zircon-type hafnium(IV) silicate, complex formed by substitutional lanthanum on the hafnium site and substitutional yttrium on the hafnium site; HSE06 hybrid DFT; binding energy Eb (> 0 is attractive) for Fermi energy at mid-gap: -0.31 eV; binding energy Eb (> 0 is attractive) for Fermi energy at the conduction band edge: -0.31 eV; binding energy Eb (> 0 is attractive) for neutral pair from neutral constituents: 0.22 eV
MgIn₃ intermetallic in Pm-3m, (111) facet, top layer MgIn₃, then MgIn₃; r2SCAN meta-GGA; Δz of surface Mg (positive away from the slab center): -0.18 angstrom; Δz of surface In (positive away from the slab center): 0.00 angstrom
rock-salt ScN in Fm-3m, Fe on Sc's site, in the growth that favours it most; r²SCAN with HSE06 band edges; ΔHf (EF = E_VBM + Eg/2): 1.57 eV
ordered Hf₀.₅Zr₀.₅O₂ in Pc, complex formed by substitutional silicon on the hafnium site and interstitial hydrogen, chemically ordered alloy; HSE06 hybrid DFT; metastable (+/0) CTL above the VBM: 4.84 eV; metastable (+/0) CTL below the CBM: 0.74 eV; metastable (0/-) CTL above the VBM: 2.38 eV; metastable (0/-) CTL below the CBM: 3.21 eV
fcc strontium, (100) facet, top layer Sr, then Sr; r2SCAN meta-GGA; direction-averaged surface stress (tensile positive): 0.2 N/m
AcSF in P4/nmm, sulfur on the fluorine site, at the allowed chemical potentials that minimize its formation energy; r²SCAN with HSE06 band edges (remark: further charges may be stable); defect formation energy of the +3 charge state for EF at the valence band edge: 0.00 eV; defect formation energy of the +1 charge state for EF at the valence band edge: 0.55 eV; defect formation energy of the -1 charge state for EF at the valence band edge: 3.01 eV
Y₃As₂P in P-3m1, (0001) facet, top layer half a plane of Y, then As, Y and P; r2SCAN meta-GGA; direction-averaged surface stress (tensile positive): -0.8 N/m
Ca₃Ag₂Al₇ intermetallic in R-3m, (0001) facet, top layer half a plane of Al, then Ca; r2SCAN meta-GGA; Δz of surface Al (positive away from the slab center): -0.15 angstrom
KSbO3-type La₃Ir₃O₁₁, dilute-limit Co incorporation; r2SCAN meta-GGA (remark: it replaces Ir); ΔH_sol at saturation: 0.29 eV; ΔV: -5.5 Å³ per solute atom
hafnium iron silicide Hf₃Fe₂Si₃ in Cmcm, (010) facet, top layer 2 Hf, then 2 Si; r2SCAN meta-GGA; E_vac − EF: 3.77 eV
zirconium nitride Zr₄N in Cmce, (110) facet, top layer half a plane of N, then 2 Zr; r2SCAN meta-GGA; surface energy γ: 2.06 J/m^2
DyCr6Ge6 in Amm2, (011) surface, ending in 2 Ge over Dy and, on the other side, ending in 2 Ge over 2 Cr; r2SCAN meta-GGA; average surface energy of the two slab faces: 1.28 J/m^2; average of the principal surface stresses (mean of both faces, tension positive): 0.2 N/m
Cr(BF₄)₂ in C2/c, (11-1) facet, top layer F, then B, from the bulk band edges; r²SCAN+U; electron affinity χ: 5.09 eV
strontium copper zirconium selenide Sr₂Cu₂ZrSe₅ in C2/m, (10-1) facet, top layer Cu, then Se; r2SCAN meta-GGA; computed E_gap at the surface: 0.16 eV
Ca₀.₇₅Y₁.₂₅Ru₂O₇ in Fd-3m, randomly mixed alloy; r2SCAN meta-GGA; cell volume per atom: 11.9 Å3/atom
tribarium diarsenate (Ba₃(AsO₄)₂) in R-3m, substitutional nitrogen on the oxygen site, 18h position, fractional coordinates 0.16, 0.84, 0.57; r²SCAN with HSE06 band edges; (+/0) CTL above the VBM: 1.39 eV; (+/0) CTL below the CBM: 4.89 eV; (0/-) CTL above the VBM: 2.82 eV; (0/-) CTL below the CBM: 3.46 eV
Zr₂ON₂ in P1, nitrogen on the oxygen site, on the 1a site, fractional coordinates 0.29, 0.3, 0.82; HSE06 hybrid DFT (remark: further charges may be stable); (0/-) CTL above the VBM: 0.08 eV; (0/-) CTL below the CBM: 2.57 eV
Sr2ScSbO6 in P21/c, Li on Sr's site, in the growth that favours it most; r²SCAN with HSE06 band edges; defect formation energy of the +1 charge state for EF at the valence band edge: 2.09 eV; defect formation energy of the 0 charge state for EF at the valence band edge: 2.28 eV; defect formation energy of the -1 charge state for EF at the valence band edge: 3.19 eV
copper ruthenium oxide Cu₂Ru₃O₈ in C2/m, (42-1) facet, top layer Cu, then Ru₃O₈; r2SCAN meta-GGA; sphere-integrated magnetisation of the outermost copper atoms: 0.02 μB; sphere-integrated magnetisation of the outermost ruthenium atoms: 0.65 μB
CaFe2(P2O7)2 in P-1, (01-1) surface, ending in O over O and O and, on the other side, ending in 2 O over O; r²SCAN+U; average surface energy of the two slab faces: 0.81 J/m^2; ESS − EV (filled surface states): 0.28 eV; empty surface state depth below EC: 0.24 eV; average of the principal surface stresses (mean of both faces, tension positive): 1.3 N/m
yttrium gold fluoride Y₂Au₅F₂₁ in P2/c, (10-2) facet, top layer F, then F and F, from the bulk band edges; HSE06 hybrid DFT; VBM depth below vacuum: 10.55 eV
Ag(AsF₆)F in Pnma, (011) facet, top layer F, then F, from the bulk band edges; HSE06 hybrid DFT; electron affinity χ: 8.08 eV
dimolybdenum nitride (Mo₂N) in I4₁/amd, dilute-limit Si incorporation; r2SCAN meta-GGA (remark: it replaces Mo; with a chemical potential of 0.0 eV for the replaced atom); solution energy relative to the elemental solute: 0.81 eV
CsMoH₂Br₈ in P-1; r²SCAN+U+rVV10; hull distance: 66 meV/atom; mass per unit volume: 4.25 g/cm^3